Crystal; System; Functional; Remark; Lower end of the estimated range of log10 of the oxidised Mo versus Si3N4 uptake-rate ratio at 150 °C; Upper limit of log10 of the uptake rate on oxidised Mo over that on Si3N4 at 150 °C
amorphous MoO3 with 4.1 OH per nm² (a model of molybdenum's native oxide) versus amorphous Si3N4 with 4.3 NH2 and 4.3 NH per nm²; initial uptake of tris(acetylacetonato)ruthenium with no inhibitor, precursor at 10 Pa; transition-state theory on rev-vdW-DF2//r2SCAN+rVV10 (no better than guessing on published processes); "this method missed its lab check on sticking probabilities; first steps on ideal surfaces, not a film's selectivity; one patch of a glass that a learned potential made; the limits are for a further step that takes 1 s or no time; the slab has a lower form; this approach missed its lab check on selectivity; uptake on oxidised Mo is rough"; 12.3; 16.0